Calculated properties

r2SCAN+rVV10 predicts that a single Ni adatom on 1.5% biaxially tensile-strained Cu(110) (remark: the adatom is metastable, as it's lower once it enters or rearranges the surface) has a shortest distance to an Cu atom at the most stable adsorption site of 2.30 Å, a perpendicular height over the clean surface's highest atom, in the most favorable site of 1.07 Å, a Bader charge in the ground-state adsorption site of 0.01 e and an abs(m_s) of the adatom from Hirshfeld partitioning, lowest-energy adsorption site of 0.94 μB.